Computed values

## GeSeTe in I212121, #24
HSE results
threshold energy for strong absorption (10 per micrometer): 2.113 eV
reflectivity at 589 nm: 40.40 %
real refractive index (589 nm): 4.442
optical constant k at λ = 589 nm: 0.440
real refractive index (193 nm): 1.826
optical constant k at λ = 193 nm: 2.229

## Sr2Sb2Te in I4/mmm, #139, (101) surface, 12.5 Å thick film
MS0 results
remark: doubtful: it includes the strain energy of another functional's geometry
γ_surf: 0.42 J/m2

## As2Se3 in C2/m, #12, substitutional Ga on the As site (3-fold site), sublattice concentration 1/12
r²SCAN results
remark: doubtful: it includes the strain energy of another functional's geometry
substitutional energy: -0.80 eV

## Hf3PtS4Te4 in P2/m, #10
r2SCAN+D3(BJ)-ATM results
heat of formation: -1.03 eV per atom